{"compound": "As5La8Sn", "space_group": "I-4", "method": "r2SCAN+rVV10", "worst-axis resistivity scaling figure of merit ρ0 × λ [×10⁻¹⁶ Ω m²]": 43.4}
{"compound": "B2Ir5Sc2Zn", "space_group": "P4/mbm", "method": "r²SCAN", "worst-axis resistivity scaling figure of merit ρ0 × λ [×10⁻¹⁶ Ω m²]": 28.5}
{"compound": "As4Co6Ni", "space_group": "P-6m2", "method": "r²SCAN", "worst-axis resistivity scaling figure of merit ρ0 × λ [×10⁻¹⁶ Ω m²]": 30.2, "transport spin polarisation [%]": 22}
{"compound": "Ag2BaMg2", "space_group": "I4/mmm", "method": "r²SCAN", "worst-axis resistivity scaling figure of merit ρ0 × λ [×10⁻¹⁶ Ω m²]": 25.8}